r2SCAN meta-GGA gives VCrRh6 (space group P-6m2) an E_form of -0.28 eV per atom. r2SCAN meta-GGA gives potassium scandium chromium oxide (KScCr2O8) (space group No. 164) an E_form of -2.37 eV per atom. r2SCAN meta-GGA predicts that Ac2IKO8 (space group No. 10) has an E_form of -2.00 eV per atom. r2SCAN meta-GGA gives Ca2Ag6Ga intermetallic (space group No. 166) an E_form of -0.22 eV per atom. r2SCAN meta-GGA predicts that Hf6Ga2Al (space group P-62m) has an E_form of -0.36 eV per atom. r2SCAN+U+rVV10 predicts that Ni3O(OH)4 (space group P-3m1) has an E_form of -1.16 eV per atom. r2SCAN meta-GGA predicts that Ni3InSn5 intermetallic (space group No. 12) has an E_form of -0.08 eV per atom. r2SCAN meta-GGA predicts that K2O2SeTi (space group No. 15) has an E_form of -2.32 eV per atom.